| crystal | symmetry | system | theory | remark | ¹⁷O A-tensor eigenvalue of smallest magnitude [MHz] | ¹⁷O HFC principal value A_ii (second largest in magnitude) [MHz] | ¹⁷O principal hyperfine coupling constant (largest in magnitude) [MHz] | A_iso^core(¹⁷O) [MHz] |
|---|---|---|---|---|---|---|---|---|
| rutile TiO2 | - | substitutional magnesium on the titanium site neighboring substitutional magnesium on the titanium site, charge -1, spin 1/2, about C1 symmetry, nucleus: O with 1 O at 1.32 Å, 2 Mg at 2.03 to 2.25 Å and 1 Ti at 2.56 Å, 1.32 Å from the atom with the most spin | DFT-HSE06 | this charge is never the stable one | 38.9 | 41.7 | -199 | 64.9 |
| m-ZrO2 | - | substitutional nitrogen on the oxygen site neighboring substitutional nitrogen on the oxygen site, charge -1, spin 1/2, on the O site with 4 Zr at a mean 2.21 Å and the O site with 4 Zr at a mean 2.21 Å, about Ci symmetry, nucleus: O with 4 Zr at 2.15 to 2.26 Å, 2.73 Å from the atom with the most spin, mean of 2 alike | DFT-HSE06 | this charge is never the stable one | 0.01 | 0.48 | -3.18 | 0.77 |
| zircon-type HfSiO4 | - | substitutional fluorine on the oxygen site neighboring substitutional phosphorus on the silicon site, charge -1, spin 1/2, about C1 symmetry, nucleus: O with 1 Si at 1.66 Å and 2 Hf at 2.07 to 2.28 Å, 2.87 Å from the atom with the most spin | DFT-HSE06 | this charge is never the stable one | -10.8 | -11.0 | -16.6 | 1.17 |
| HfO2 | No. 29 | substitutional titanium on the hafnium site neighboring substitutional yttrium on the hafnium site, charge 0, spin 1/2, about C1 symmetry, nucleus: O with 1 Ti at 1.88 Å, 1 Hf at 2.22 Å and 1 Y at 2.55 Å, 2.25 Å from the atom with the most spin | DFT-HSE06 | a lower, rearranged state exists; the electron may be partly the host's own | 10.9 | 12.4 | -168 | 52.6 |